Simulation summary

We ran DFT-r2SCAN on YZr₈ (I4/mmm) (remark: metallic, and in good metals electrons carry most of the heat) and found that its bulk modulus divided by modulus of rigidity is 2.74, its longitudinal speed of sound is 4.27 km s⁻¹, its shear-wave speed cs is 2.11 km s⁻¹, its Debye-averaged speed of sound is 2.37 km s⁻¹, its θ_Debye is 245 K and its lower limit of lattice thermal conductivity is 0.57 W/(m K).

When Ba₂YTe₃ (C2/m) is calculated with r2SCAN+rVV10 (remark: metallic, and in good metals electrons carry most of the heat), the bulk modulus divided by modulus of rigidity is 1.78, the longitudinal speed of sound is 3.65 km s⁻¹, the shear-wave speed cs is 2.07 km s⁻¹, the Debye-averaged speed of sound is 2.30 km s⁻¹, the θ_Debye is 205 K and the lower limit of lattice thermal conductivity is 0.39 W/(m K).

We ran DFT-r2SCAN on Sc₄NbCo₅ (P4/mmm) (remark: metallic, and in good metals electrons carry most of the heat) and found that its bulk modulus divided by modulus of rigidity is 1.69, its longitudinal speed of sound is 5.77 km s⁻¹, its shear-wave speed cs is 3.32 km s⁻¹, its Debye-averaged speed of sound is 3.69 km s⁻¹, its θ_Debye is 441 K and its lower limit of lattice thermal conductivity is 1.1 W/(m K).

When Sc4Rh12P (Im-3m) is calculated with DFT-r2SCAN (remark: metallic, and in good metals electrons carry most of the heat), the bulk modulus divided by modulus of rigidity is 2.86, the longitudinal speed of sound is 5.63 km s⁻¹, the shear-wave speed cs is 2.75 km s⁻¹, the Debye-averaged speed of sound is 3.09 km s⁻¹, the θ_Debye is 373 K and the lower limit of lattice thermal conductivity is 1.0 W/(m K).

We ran r2SCAN+rVV10 on In2MoO4(TeO3)2 (P21/c) and found that its bulk modulus divided by modulus of rigidity is 2.01, its longitudinal speed of sound is 4.02 km s⁻¹, its shear-wave speed cs is 2.20 km s⁻¹, its Debye-averaged speed of sound is 2.45 km s⁻¹, its θ_Debye is 307 K and its lower limit of lattice thermal conductivity is 0.83 W/(m K).

We ran DFT-r2SCAN on Sc2MgIr3 (Cmmm) (remark: metallic, and in good metals electrons carry most of the heat) and found that its bulk modulus divided by modulus of rigidity is 2.06, its longitudinal speed of sound is 4.85 km s⁻¹, its shear-wave speed cs is 2.63 km s⁻¹, its Debye-averaged speed of sound is 2.94 km s⁻¹, its θ_Debye is 348 K and its lower limit of lattice thermal conductivity is 0.89 W/(m K).

When Ag₂AuAsTe₄ (P2/m) is calculated with r2SCAN+rVV10 (remark: metallic, and in good metals electrons carry most of the heat), the bulk modulus divided by modulus of rigidity is 2.26, the longitudinal speed of sound is 3.16 km s⁻¹, the shear-wave speed cs is 1.67 km s⁻¹, the Debye-averaged speed of sound is 1.87 km s⁻¹, the θ_Debye is 189 K and the lower limit of lattice thermal conductivity is 0.42 W/(m K).

We ran DFT-r2SCAN on HfNbZn₄ (F-43m) (remark: metallic, and in good metals electrons carry most of the heat) and found that its bulk modulus divided by modulus of rigidity is 1.71, its longitudinal speed of sound is 5.03 km s⁻¹, its shear-wave speed cs is 2.89 km s⁻¹, its Debye-averaged speed of sound is 3.21 km s⁻¹, its θ_Debye is 383 K and its lower limit of lattice thermal conductivity is 0.97 W/(m K).

We ran DFT-r2SCAN on Sr₂Mg₅Si₃ (P4mm) (remark: metallic, and in good metals electrons carry most of the heat) and found that its bulk modulus divided by modulus of rigidity is 1.25, its longitudinal speed of sound is 6.13 km s⁻¹, its shear-wave speed cs is 3.81 km s⁻¹, its Debye-averaged speed of sound is 4.20 km s⁻¹, its θ_Debye is 434 K and its lower limit of lattice thermal conductivity is 0.92 W/(m K).

When CrNi₂Ir (P4/mmm) is calculated with DFT-r2SCAN (remark: metallic, and in good metals electrons carry most of the heat), the bulk modulus divided by modulus of rigidity is 1.78, the longitudinal speed of sound is 5.59 km s⁻¹, the shear-wave speed cs is 3.17 km s⁻¹, the Debye-averaged speed of sound is 3.52 km s⁻¹, the θ_Debye is 459 K and the lower limit of lattice thermal conductivity is 1.3 W/(m K).

When SrRu₂Al₂B (P4/mmm) is calculated with DFT-r2SCAN (remark: metallic, and in good metals electrons carry most of the heat), the bulk modulus divided by modulus of rigidity is 1.35, the longitudinal speed of sound is 6.28 km s⁻¹, the shear-wave speed cs is 3.84 km s⁻¹, the Debye-averaged speed of sound is 4.24 km s⁻¹, the θ_Debye is 490 K and the lower limit of lattice thermal conductivity is 1.2 W/(m K).

We ran DFT-r2SCAN on Ti₅InSb₂ (I4/mcm) (remark: metallic, and in good metals electrons carry most of the heat) and found that its bulk modulus divided by modulus of rigidity is 1.85, its longitudinal speed of sound is 5.59 km s⁻¹, its shear-wave speed cs is 3.14 km s⁻¹, its Debye-averaged speed of sound is 3.49 km s⁻¹, its θ_Debye is 392 K and its lower limit of lattice thermal conductivity is 0.94 W/(m K).

We ran DFT-r2SCAN on Zr₃NiRh₂Zn₃ (P-62m) (remark: metallic, and in good metals electrons carry most of the heat) and found that its bulk modulus divided by modulus of rigidity is 3.64, its longitudinal speed of sound is 4.97 km s⁻¹, its shear-wave speed cs is 2.23 km s⁻¹, its Debye-averaged speed of sound is 2.51 km s⁻¹, its θ_Debye is 295 K and its lower limit of lattice thermal conductivity is 0.81 W/(m K).

When Cu₆TaVSe₈ (P-4m2) is calculated with DFT-r2SCAN, the bulk modulus divided by modulus of rigidity is 1.62, the longitudinal speed of sound is 3.49 km s⁻¹, the shear-wave speed cs is 2.03 km s⁻¹, the Debye-averaged speed of sound is 2.26 km s⁻¹, the θ_Debye is 239 K and the lower limit of lattice thermal conductivity is 0.53 W/(m K).

When cubic perovskite LaCrO₃ is calculated with r2SCAN+U, the bulk modulus divided by modulus of rigidity is 1.68, the longitudinal speed of sound is 7.30 km s⁻¹, the shear-wave speed cs is 4.20 km s⁻¹, the Debye-averaged speed of sound is 4.67 km s⁻¹, the θ_Debye is 613 K and the lower limit of lattice thermal conductivity is 1.7 W/(m K).

When CuMg2(PO4)2 (P-1) is calculated with DFT-r2SCAN, the bulk modulus divided by modulus of rigidity is 1.84, the longitudinal speed of sound is 6.75 km s⁻¹, the shear-wave speed cs is 3.79 km s⁻¹, the Debye-averaged speed of sound is 4.21 km s⁻¹, the θ_Debye is 563 K and the lower limit of lattice thermal conductivity is 1.6 W/(m K).